DFT results

Crystal, System, Theory, Remark, Result
bare W(110) surface, "reaction Mo(C6H6)2 → C12H11Mo* + H* (by C-H scission) at a full inhibitor layer of butanethiol (bound by BuSH → C4H9S* + ½ H2; 6.1 per nm²), less one molecule per cell,, 1.48 nm² periodic slab, gas held at 10 Pa", transition-state theory on rev-vdW-DF2//r²SCAN+rVV10, "not checked against measurements; a structure isn't fully relaxed; assumes that the H is carried off; from a constrained structure, not a true saddle; the inhibitors move aside, over an unknown barrier; the reference layer relaxed to a lower form; the top may be a constrained point on the way into the layer; with estimated vibrations", "log10 of the net turnover frequency in s⁻¹ at 150 °C, neglecting competing reactions -16.0; log10 of the net turnover frequency in s⁻¹ at 250 °C, neglecting competing reactions -13.1; log10 of the net turnover frequency in s⁻¹ at 350 °C, neglecting competing reactions -11.0"
"amorphous Ta2O5 with 4.7 OH per nm², carrying the product of O-H* + RuCp2 → O-Ru(C5H5)* + CpH", "reaction Ru(C5H5)* + H2 → RuH(C5H5)* + H* (with that H on an atom that held the fragment), 1.27 nm² cell, gas at 10 Pa", transition-state theory on ωB97M-V//r²SCAN+rVV10, "not checked against measurements; a bond of the adsorbed molecule is much longer than in the gas; one patch of a glass that a learned potential made; the adsorbed and transition states count from slightly different forms of the surface; the product can fall back, so it assumes a further step that takes 1 s; the slab has a lower form", "log10 of the net turnover frequency in s⁻¹ at 150 °C, neglecting competing reactions -11.9; log10 of the net turnover frequency in s⁻¹ at 250 °C, neglecting competing reactions -11.6; log10 of the net turnover frequency in s⁻¹ at 350 °C, neglecting competing reactions -11.4; log10 of the net turnover frequency in s⁻¹ at 450 °C, neglecting competing reactions -11.3"
a-HfO2 with a surface OH coverage of 6.7 per nm², "reaction SiMe2(C2H4CF3)(NMe2) → SiMe2(C2H4CF3)* + NMe2* (SiMe2(C2H4CF3)(NMe2) = (dimethylamino)dimethyl(3,3,3-trifluoropropyl)silane), 1.19 nm² periodic slab, gas held at 10 Pa", transition-state theory on ωB97M-V//r²SCAN+rVV10, "r2SCAN+rVV10 missed its lab check on sticking probabilities; one patch of a glass that a learned potential made; other bonds change too; the product can fall back, so it assumes a further step that takes 1 s; the saddle covers only part of the step; with estimated vibrations", "log10 of the net turnover frequency in s⁻¹ at 150 °C, neglecting competing reactions -9.5; log10 of the net turnover frequency in s⁻¹ at 250 °C, neglecting competing reactions -10.4; log10 of the net turnover frequency in s⁻¹ at 350 °C, neglecting competing reactions -11.5; log10 of the net turnover frequency in s⁻¹ at 450 °C, neglecting competing reactions -12.3"
"hydroxylated monoclinic ZrO2(-111), with 4.5 bridging OH per nm²", "reaction [C6H5N]H* + Zr(NMe2)4 → [C6H5N]Zr(NMe2)3* + HNMe2 (Zr(NMe2)4 = tetrakis(dimethylamido)zirconium) at a full inhibitor layer of aniline (bound by aniline + OH* → C6H6N* + H2O; 2.3 per nm²), less one molecule per cell,, 1.33 nm² cell, gas at 10 Pa", transition-state theory on rev-vdW-DF2//r²SCAN+rVV10, not checked against measurements; with estimated vibrations, "log10 of the net turnover frequency in s⁻¹ at 150 °C, neglecting competing reactions -4.1; log10 of the net turnover frequency in s⁻¹ at 250 °C, neglecting competing reactions -4.9; log10 of the net turnover frequency in s⁻¹ at 350 °C, neglecting competing reactions -5.4"
amorphous WO3 with 4.1 OH per nm² (a model of tungsten's native oxide), "reaction O-H* + Si(nPr)(OMe)3 → O-Si(nPr)(OMe)2* + MeOH (Si(nPr)(OMe)3 = trimethoxy(propyl)silane), 1.46 nm² cell, gas at 10 Pa", transition-state theory on rev-vdW-DF2//r²SCAN+rVV10, "this method missed its lab check on sticking probabilities; a higher saddle may lie on the way; an approximate top, which may be no true saddle; one patch of a glass that a learned potential made; with estimated vibrations", "log10 of the net turnover frequency in s⁻¹ at 150 °C, neglecting competing reactions -1.2; log10 of the net turnover frequency in s⁻¹ at 250 °C, neglecting competing reactions -1.9; log10 of the net turnover frequency in s⁻¹ at 350 °C, neglecting competing reactions -2.3; log10 of the net turnover frequency in s⁻¹ at 450 °C, neglecting competing reactions -2.6"
"methylated amorphous SiO2 (a model of SiOCH), with 2.8 Si-CH3 and 1.4 OH per nm²", "reaction O-[C3H9Si]* + AlH3(NMe3) → O-AlH2(NMe3)* + [C3H9Si]H (AlH3(NMe3) = trihydrido(trimethylamine)aluminium) at a full inhibitor layer of (dimethylamino)trimethylsilane (bound by SiMe3(NMe2) + H* → SiC3H9* + C2H7N; 0.7 per nm²), 1.45 nm² cell, gas at 10 Pa", transition-state theory on optB88-vdW//r²SCAN+rVV10, not checked against measurements; an unconfirmed saddle; one patch of a glass that a learned potential made; the slab may have a lower form; with estimated vibrations, "log10 of the net turnover frequency in s⁻¹ at 150 °C, neglecting competing reactions -5.0; log10 of the net turnover frequency in s⁻¹ at 250 °C, neglecting competing reactions -4.4; log10 of the net turnover frequency in s⁻¹ at 350 °C, neglecting competing reactions -4.0"
"Si0.5Ge0.5(100), with OH on each dimer's Si and H on its Ge, on alternate sides of the row", "reaction O-[C3H9Si]* + HfCl4 → O-HfCl3* + [C3H9Si]Cl at a full inhibitor layer of (dimethylamino)trimethylsilane (bound by SiMe3(NMe2) + H* → SiC3H9* + C2H7N; 3.3 per nm²), 1.22 nm² cell, gas at 10 Pa", transition-state theory on HSE06-D3(BJ)//r²SCAN+rVV10, not checked against measurements; a higher saddle may lie on the way; one random arrangement of the alloy; with estimated vibrations, "log10 of the net turnover frequency in s⁻¹ at 150 °C, neglecting competing reactions -26.4; log10 of the net turnover frequency in s⁻¹ at 250 °C, neglecting competing reactions -21.5; log10 of the net turnover frequency in s⁻¹ at 350 °C, neglecting competing reactions -18.1"
a-Al2O3 with a surface OH coverage of 7.2 per nm², "reaction C8H11O3Si* + H* → C8H12O3Si at a full inhibitor layer of trimethoxy(phenyl)silane (bound by SiPh(OMe)3 + H* → SiC8H11O2* + CH4O; 1.8 per nm²), A = 1.11 nm² per cell", transition-state theory on rev-vdW-DF2//r²SCAN+rVV10, r2SCAN+rVV10 missed its lab check on layers' densities and losses; one patch of a glass that a learned potential made; the slab has a lower form, "log10 of the net turnover frequency in s⁻¹ at 150 °C, neglecting competing reactions 0.6; log10 of the net turnover frequency in s⁻¹ at 250 °C, neglecting competing reactions 4.4; log10 of the net turnover frequency in s⁻¹ at 350 °C, neglecting competing reactions 7.0; log10 of the net turnover frequency in s⁻¹ at 450 °C, neglecting competing reactions 8.8"
bare Ru(0001), "reaction Hf(NMe2)4 → C8H23HfN4* + H* (by C-H scission; Hf(NMe2)4 = tetrakis(dimethylamido)hafnium) at a full inhibitor layer of 1-hexene (bound by BuCHCH2 → C6H11* + ½ H2; 4.4 per nm²), less one molecule per cell,, 1.57 nm² cell, gas at 10 Pa", transition-state theory on rev-vdW-DF2//r²SCAN+rVV10, not checked against measurements; assumes that the H is carried off; with estimated vibrations, "log10 of the net turnover frequency in s⁻¹ at 150 °C, neglecting competing reactions -10.9; log10 of the net turnover frequency in s⁻¹ at 250 °C, neglecting competing reactions -10.1; log10 of the net turnover frequency in s⁻¹ at 350 °C, neglecting competing reactions -9.5"
bare (100) face of TiN, "reaction Ru(tmm)(CO)3 → Ru(tmm)(CO)2* + CO* (Ru(tmm)(CO)3 = tricarbonyl(trimethylenemethane)ruthenium) at a full inhibitor layer of iodoethane (bound by EtI → C2H5* + I*; 1.7 per nm²), 1.78 nm² periodic slab, gas held at 10 Pa", transition-state theory on r²SCAN+rVV10, "not checked against measurements; an unconfirmed saddle; its electronic state is in doubt; the product can fall back, so it assumes a further step that takes 1 s; with estimated vibrations", "log10 of the net turnover frequency in s⁻¹ at 150 °C, neglecting competing reactions -1.7; log10 of the net turnover frequency in s⁻¹ at 250 °C, neglecting competing reactions -0.5; log10 of the net turnover frequency in s⁻¹ at 350 °C, neglecting competing reactions -2.1"
amorphous MoO3 with 4.1 × 10¹⁴ OH/cm² (model of Mo native oxide), "reaction [C5H4N]H* + HfCl4 → [C5H4N]HfCl3* + HCl at a full inhibitor layer of pyridine (bound by pyridine → C5H4N* + H*; 2.0 per nm²), 1.46 nm² periodic slab, gas held at 10 Pa", transition-state theory on rev-vdW-DF2//r²SCAN+rVV10, "not checked against measurements; a structure isn't fully relaxed; from a constrained structure, not a true saddle; its electronic state is in doubt; one patch of a glass that a learned potential made; with estimated vibrations", "log10 of the net turnover frequency in s⁻¹ at 150 °C, neglecting competing reactions -9.7; log10 of the net turnover frequency in s⁻¹ at 250 °C, neglecting competing reactions -5.2; log10 of the net turnover frequency in s⁻¹ at 350 °C, neglecting competing reactions -2.3"
bare Cu(111) surface, "reaction Ru(tmm)(CO)3 → Ru(tmm)(CO)2* + CO* (Ru(tmm)(CO)3 = tricarbonyl(trimethylenemethane)ruthenium) at a full inhibitor layer of butylamine (bound by BuNH2 → C4H10N* + ½ H2; 6.1 per nm²), 1.48 nm² periodic slab, gas held at 10 Pa", transition-state theory on rev-vdW-DF2//r²SCAN+rVV10, "not checked against measurements; a surface atom is drawn up, over an unknown barrier; from a constrained structure, not a true saddle; the final products' energy is unknown; with estimated vibrations", "log10 of the net turnover frequency in s⁻¹ at 150 °C, neglecting competing reactions -57.2; log10 of the net turnover frequency in s⁻¹ at 250 °C, neglecting competing reactions -46.5; log10 of the net turnover frequency in s⁻¹ at 350 °C, neglecting competing reactions -39.1"